- ClCsK2O (P4/mbm, no. 127): r²SCAN-L calculated band gap 0.90 eV
- Ag5Au4Pd (P4/mmm, no. 123), neutral Pd-on-Au antisite (site 2 of 2), 40-atom supercell, elemental reference states: DFT (LDA) (remark: doubtful: it includes the strain energy of another functional's geometry) formation energy 0.02 eV
- HfNi6Sb (P4/mmm, no. 123), neutral Sb vacancy, 32-atom host supercell: AM05 density of states within about 0.4 eV of the Fermi level 0.821 states/eV per atom
- AsIn4N2Sb (Pmm2, no. 25), neutral Sb vacancy, 32-atom host supercell: DFT (LDA) density of states within about 0.4 eV of the Fermi level 0.239 states/eV per atom